Calculated properties

Compound; Symmetry; Case; Functional; Frequency below which heat is carried in 100 nm grains (50%) [cm-1]; Frequency below which heat is carried in 100 nm grains (90%) [cm-1]
Cu2Ba2O5; Pna21, #33; at a temperature of 600 K; DFT-r2SCAN; 40; 155
CdAlSbTe; R3m; at 600 K; r2SCAN+rVV10; 55; 98
YMoN3; Cmcm; at 300 K; DFT-r2SCAN; 117; 332
terbium calcium oxyborate (Ca4TbO(BO3)3); Cm, #8; at a temperature of 300 K; DFT-r2SCAN; 88; 331